Simulation summary

| Formula | Symmetry | Case | Method | Remark | Work function [eV] |
|---|---|---|---|---|---|
| PtNiGeSi (110) surface | P4mm | film thickness 9.5 Å | DFT (PBE) | - | 4.9 |
| Ca3Sr (111) surface | Pm-3m | film thickness 9.7 Å | DFT (PBEsol) | - | 2.9 |
| Zr3RuW2Si3 | - | film, in (010) orientation,, ~12 Å thick ({10-10} of the parent hexagonal lattice), outermost Si replaced by Ti | revPBE | - | 2.9 |
| Sn2GeSSe5 | - | Sb substituting for Sn (next to 2 S and 4 Se) in a sheet, 1 in 6 | DFT (r2SCAN) | doubtful | 5.7 |